crystal	space group	case	functional	remark	result
Ge-I	-	interstitial zinc diffusion, path: the lowest for long-range travel, charge +2	r2SCAN	this method missed its lab check	migration volume (positive if pressure raises the barrier) 3.9 Å³; slope of the migration barrier with tensile biaxial strain in the (001) plane -23 meV/%; slope of the migration barrier with tensile strain under uniaxial stress along [110] (minimum over orientations) -15 meV/%; slope of the migration barrier with tensile strain under uniaxial stress along [110] (maximum over orientations) -8 meV/%
rocksalt TiN	-	interstitial hydrogen diffusion, path: the lowest for long-range travel	r2SCAN	a rival form or path lies close; not checked against measurements	migration volume (positive if pressure raises the barrier) 0.1 Å³; slope of the migration barrier with tensile biaxial strain in the (001) plane -4 meV/%; slope of the migration barrier with tensile strain under uniaxial stress along [100] -2 meV/%
bcc W	-	vacancy-mediated germanium diffusion on the tungsten sublattice, path: the lowest for long-range travel	PBEsol	this method missed its lab check	migration volume (positive if pressure raises the barrier) 0.1 Å³; slope of the migration barrier with tensile biaxial strain in the (110) plane (minimum over orientations) -75 meV/%; slope of the migration barrier with tensile biaxial strain in the (110) plane (maximum over orientations) 53 meV/%; slope of the migration barrier with tensile strain under uniaxial stress along [100] (minimum over orientations) -12 meV/%; slope of the migration barrier with tensile strain under uniaxial stress along [100] (maximum over orientations) 4 meV/%
wurtzite GaN	-	vacancy-mediated fluorine diffusion on the nitrogen sublattice, path: the lowest for long-range travel within one plane, charge +3	r2SCAN	the pair may not be bound; a rival form or path lies close; not checked against measurements	migration volume (positive if pressure raises the barrier) 4.7 Å³; slope of the migration barrier with tensile biaxial strain in the (001) plane -97 meV/%; slope of the migration barrier with tensile strain under uniaxial stress along [100] (minimum over orientations) -52 meV/%; slope of the migration barrier with tensile strain under uniaxial stress along [100] (maximum over orientations) -18 meV/%
sinoite (Si2N2O)	-	interstitial arsenic diffusion, path: the lowest for long-range travel along one line, charge -1	HSE06	a rival form or path lies close; not checked against measurements	migration volume (positive if pressure raises the barrier) 9.8 Å³; slope of the migration barrier with tensile biaxial strain in the (001) plane -150 meV/%; slope of the migration barrier with tensile strain under uniaxial stress along [100] -16 meV/%
diamond cubic Si	Fd-3m, cubic	interstitial magnesium diffusion, path: the lowest for long-range travel, charge +2	HSE06	the same calculation in r2SCAN missed its lab check	migration volume (positive if pressure raises the barrier) 4.5 Å³; slope of the migration barrier with tensile biaxial strain in the (001) plane -34 meV/%; slope of the migration barrier with tensile strain under uniaxial stress along [110] (minimum over orientations) -41 meV/%; slope of the migration barrier with tensile strain under uniaxial stress along [110] (maximum over orientations) 9 meV/%
Ta	Im-3m	Ta migration by the vacancy mechanism, path: a nearest-neighbour hop	PBEsol	this method missed its lab check	migration volume (positive if pressure raises the barrier) 0.4 Å³; slope of the migration barrier with tensile biaxial strain in the (110) plane (minimum over orientations) -50 meV/%; slope of the migration barrier with tensile biaxial strain in the (110) plane (maximum over orientations) 42 meV/%; slope of the migration barrier with tensile strain under uniaxial stress along [100] -1 meV/%
C-type Sc2O3	-	vacancy-mediated chlorine diffusion on the oxygen sublattice, path: the lowest for long-range travel, charge +3	PBEsol	a rival form or path lies close; not checked against measurements	migration volume (positive if pressure raises the barrier) 3.5 Å³; slope of the migration barrier with tensile biaxial strain in the (001) plane (minimum over orientations) -171 meV/%; slope of the migration barrier with tensile biaxial strain in the (001) plane (maximum over orientations) 44 meV/%; slope of the migration barrier with tensile strain under uniaxial stress along [110] (minimum over orientations) -164 meV/%; slope of the migration barrier with tensile strain under uniaxial stress along [110] (maximum over orientations) 34 meV/%
Rh	Fm-3m, cubic	vacancy-mediated germanium diffusion on the rhodium sublattice, path: the lowest for long-range travel	r2SCAN	the same calculation in PBEsol missed its lab check	migration volume (positive if pressure raises the barrier) 2.6 Å³; slope of the migration barrier with tensile biaxial strain in the (111) plane (minimum over orientations) -89 meV/%; slope of the migration barrier with tensile biaxial strain in the (111) plane (maximum over orientations) -24 meV/%; slope of the migration barrier with tensile strain under uniaxial stress along [100] (minimum over orientations) -96 meV/%; slope of the migration barrier with tensile strain under uniaxial stress along [100] (maximum over orientations) 22 meV/%
C54 TiSi2	Fddd, orthorhombic	vacancy-mediated aluminum diffusion on the titanium sublattice, path: the lowest for long-range travel within one plane	r2SCAN	a rival form or path lies close; not checked against measurements	migration volume (positive if pressure raises the barrier) 9.9 Å³; slope of the migration barrier with tensile biaxial strain in the (001) plane -168 meV/%; slope of the migration barrier with tensile strain under uniaxial stress along [100] -32 meV/%
β-Ga2O3	-	interstitial boron diffusion, path: the lowest for long-range travel along one line, charge +3	PBEsol	a rival form or path lies close; not checked against measurements	migration volume (positive if pressure raises the barrier) 0.8 Å³; slope of the migration barrier with tensile biaxial strain in the (001) plane -91 meV/%; slope of the migration barrier with tensile strain under uniaxial stress along [100] -54 meV/%
hexagonal GeO2	-	interstitial arsenic diffusion, path: the lowest for long-range travel along one line, charge +3	PBEsol	a rival form or path lies close; not checked against measurements	migration volume (positive if pressure raises the barrier) -7.0 Å³; slope of the migration barrier with tensile biaxial strain in the (001) plane 30 meV/%; slope of the migration barrier with tensile strain under uniaxial stress along [100] (minimum over orientations) -16 meV/%; slope of the migration barrier with tensile strain under uniaxial stress along [100] (maximum over orientations) 51 meV/%
zinc-blende GaAs	F-43m	F migration by the interstitial mechanism, path: the lowest for long-range travel, charge -1	PBEsol	the same calculation in r2SCAN missed its lab check	migration volume (positive if pressure raises the barrier) 1.0 Å³; slope of the migration barrier with tensile biaxial strain in the (001) plane -5 meV/%; slope of the migration barrier with tensile strain under uniaxial stress along [110] (minimum over orientations) -28 meV/%; slope of the migration barrier with tensile strain under uniaxial stress along [110] (maximum over orientations) 23 meV/%
wurtzite AlN	P63mc, hexagonal	vacancy-mediated indium diffusion on the aluminum sublattice, path: the lowest for long-range travel within one plane, charge -3	PBEsol	a rival form or path lies close; not checked against measurements	migration volume (positive if pressure raises the barrier) -1.6 Å³; slope of the migration barrier with tensile biaxial strain in the (001) plane 138 meV/%; slope of the migration barrier with tensile strain under uniaxial stress along [100] (minimum over orientations) -9 meV/%; slope of the migration barrier with tensile strain under uniaxial stress along [100] (maximum over orientations) 155 meV/%
4H-SiC	-	interstitial palladium diffusion, path: the lowest for long-range travel within one plane, charge 0	PBEsol	a rival form or path lies close; not checked against measurements	migration volume (positive if pressure raises the barrier) 2.6 Å³; slope of the migration barrier with tensile biaxial strain in the (001) plane -33 meV/%; slope of the migration barrier with tensile strain under uniaxial stress along [100] (minimum over orientations) -112 meV/%; slope of the migration barrier with tensile strain under uniaxial stress along [100] (maximum over orientations) 124 meV/%
ferroelectric orthorhombic HfO2	-	interstitial gold diffusion, path: the lowest for long-range travel along one line, charge +3	PBEsol	a rival form or path lies close; not checked against measurements	migration volume (positive if pressure raises the barrier) 0.9 Å³; slope of the migration barrier with tensile biaxial strain in the (001) plane 77 meV/%; slope of the migration barrier with tensile strain under uniaxial stress along [100] 53 meV/%
HfZrO4	Pc	In migration by the interstitial mechanism, an ordered alloy, path: the lowest for long-range travel along one line, charge +3	r2SCAN	depends on the cell's size; a rival form or path lies close; not checked against measurements	migration volume (positive if pressure raises the barrier) -0.1 Å³; slope of the migration barrier with tensile biaxial strain in the (001) plane 3 meV/%; slope of the migration barrier with tensile strain under uniaxial stress along [100] -8 meV/%
Cu	Fm-3m	Ni migration by the vacancy mechanism, path: the lowest for long-range travel, on Cu's site, paired with a vacancy of Cu	PBEsol	a rival form or path lies close; this method missed its lab check	migration volume (positive if pressure raises the barrier) 1.6 Å³; slope of the migration barrier with tensile biaxial strain in the (111) plane (minimum over orientations) -23 meV/%; slope of the migration barrier with tensile biaxial strain in the (111) plane (maximum over orientations) -19 meV/%; slope of the migration barrier with tensile strain under uniaxial stress along [100] (minimum over orientations) -66 meV/%; slope of the migration barrier with tensile strain under uniaxial stress along [100] (maximum over orientations) 29 meV/%
C	Fd-3m, cubic	interstitial aluminum diffusion, path: the lowest for long-range travel, charge +1	DD-r²SCAN	the same calculation in r2SCAN missed its lab check	migration volume (positive if pressure raises the barrier) 1.2 Å³; slope of the migration barrier with tensile biaxial strain in the (001) plane (minimum over orientations) -107 meV/%; slope of the migration barrier with tensile biaxial strain in the (001) plane (maximum over orientations) -43 meV/%; slope of the migration barrier with tensile strain under uniaxial stress along [110] (minimum over orientations) -374 meV/%; slope of the migration barrier with tensile strain under uniaxial stress along [110] (maximum over orientations) 267 meV/%
Ag	Fm-3m	Si migration by the vacancy mechanism, path: the lowest for long-range travel, on Ag's site, paired with a vacancy of Ag	r2SCAN	a rival form or path lies close; the same calculation in PBEsol missed its lab check	migration volume (positive if pressure raises the barrier) 2.9 Å³; slope of the migration barrier with tensile biaxial strain in the (111) plane (minimum over orientations) -32 meV/%; slope of the migration barrier with tensile biaxial strain in the (111) plane (maximum over orientations) -10 meV/%; slope of the migration barrier with tensile strain under uniaxial stress along [100] (minimum over orientations) -29 meV/%; slope of the migration barrier with tensile strain under uniaxial stress along [100] (maximum over orientations) 10 meV/%
zincblende SiGe	-	interstitial tin diffusion, an ordered alloy, path: the lowest for long-range travel, charge 0	HSE06	a rival form or path lies close; not checked against measurements	migration volume (positive if pressure raises the barrier) -0.6 Å³; slope of the migration barrier with tensile biaxial strain in the (001) plane (minimum over orientations) -42 meV/%; slope of the migration barrier with tensile biaxial strain in the (001) plane (maximum over orientations) 31 meV/%; slope of the migration barrier with tensile strain under uniaxial stress along [110] (minimum over orientations) -112 meV/%; slope of the migration barrier with tensile strain under uniaxial stress along [110] (maximum over orientations) 84 meV/%
wurtzite ZnO	-	vacancy-mediated fluorine diffusion on the oxygen sublattice, path: the lowest for long-range travel within one plane, charge +1	HSE06	a rival form or path lies close; not checked against measurements	migration volume (positive if pressure raises the barrier) 11.7 Å³; slope of the migration barrier with tensile biaxial strain in the (001) plane -63 meV/%; slope of the migration barrier with tensile strain under uniaxial stress along [100] (minimum over orientations) -26 meV/%; slope of the migration barrier with tensile strain under uniaxial stress along [100] (maximum over orientations) -6 meV/%
monoclinic ZrO2	-	interstitial sodium diffusion, path: the lowest for long-range travel within one plane, charge +1	PBEsol	a rival form or path lies close; not checked against measurements	migration volume (positive if pressure raises the barrier) 5.5 Å³; slope of the migration barrier with tensile biaxial strain in the (001) plane -148 meV/%; slope of the migration barrier with tensile strain under uniaxial stress along [100] -24 meV/%
orthorhombic NiSi	Pnma, orthorhombic	vacancy-mediated germanium diffusion on the nickel sublattice, path: the lowest for long-range travel along one line	PBEsol	a rival form or path lies close; not checked against measurements	migration volume (positive if pressure raises the barrier) 7.6 Å³; slope of the migration barrier with tensile biaxial strain in the (001) plane -63 meV/%; slope of the migration barrier with tensile strain under uniaxial stress along [100] -39 meV/%
theta-Al2O3	-	vacancy-mediated fluorine diffusion on the oxygen sublattice, path: the lowest for long-range travel along one line, charge +3	PBEsol	the pair may not be bound; a rival form or path lies close; not checked against measurements	migration volume (positive if pressure raises the barrier) 1.4 Å³; slope of the migration barrier with tensile biaxial strain in the (001) plane -19 meV/%; slope of the migration barrier with tensile strain under uniaxial stress along [100] 96 meV/%
fcc Ir	-	vacancy-mediated magnesium diffusion on the iridium sublattice, path: the lowest for long-range travel	r2SCAN	the same calculation in PBEsol missed its lab check	migration volume (positive if pressure raises the barrier) 3.4 Å³; slope of the migration barrier with tensile biaxial strain in the (111) plane (minimum over orientations) -160 meV/%; slope of the migration barrier with tensile biaxial strain in the (111) plane (maximum over orientations) -81 meV/%; slope of the migration barrier with tensile strain under uniaxial stress along [100] (minimum over orientations) -194 meV/%; slope of the migration barrier with tensile strain under uniaxial stress along [100] (maximum over orientations) 63 meV/%
hexagonal close-packed Ru	-	vacancy-mediated zinc diffusion on the ruthenium sublattice, path: the lowest for long-range travel	RPBE	a rival form or path lies close; the same calculation in PBEsol missed its lab check	migration volume (positive if pressure raises the barrier) 2.0 Å³; slope of the migration barrier with tensile biaxial strain in the (001) plane -75 meV/%; slope of the migration barrier with tensile strain under uniaxial stress along [100] (minimum over orientations) -54 meV/%; slope of the migration barrier with tensile strain under uniaxial stress along [100] (maximum over orientations) 24 meV/%
hcp Co	-	vacancy-mediated silicon diffusion on the cobalt sublattice, path: the lowest for long-range travel within one plane	PBEsol	a rival form or path lies close; the same calculation in RPBE missed its lab check	migration volume (positive if pressure raises the barrier) 1.3 Å³; slope of the migration barrier with tensile biaxial strain in the (001) plane -42 meV/%; slope of the migration barrier with tensile strain under uniaxial stress along [100] (minimum over orientations) -35 meV/%; slope of the migration barrier with tensile strain under uniaxial stress along [100] (maximum over orientations) 34 meV/%
bixbyite In2O3	-	interstitial gallium diffusion, path: the lowest for long-range travel, charge +3	HSE06	a rival form or path lies close; not checked against measurements	migration volume (positive if pressure raises the barrier) -3.9 Å³; slope of the migration barrier with tensile biaxial strain in the (001) plane (minimum over orientations) -31 meV/%; slope of the migration barrier with tensile biaxial strain in the (001) plane (maximum over orientations) 94 meV/%; slope of the migration barrier with tensile strain under uniaxial stress along [110] (minimum over orientations) -57 meV/%; slope of the migration barrier with tensile strain under uniaxial stress along [110] (maximum over orientations) 111 meV/%
fluorite-type CoSi2	Fm-3m	Zr migration by the vacancy mechanism, path: the lowest for long-range travel, on Co's site, paired with a vacancy of Co	PBEsol	a rival form or path lies close; not checked against measurements	migration volume (positive if pressure raises the barrier) 1.8 Å³; slope of the migration barrier with tensile biaxial strain in the (001) plane (minimum over orientations) -91 meV/%; slope of the migration barrier with tensile biaxial strain in the (001) plane (maximum over orientations) 55 meV/%; slope of the migration barrier with tensile strain under uniaxial stress along [100] (minimum over orientations) -50 meV/%; slope of the migration barrier with tensile strain under uniaxial stress along [100] (maximum over orientations) 41 meV/%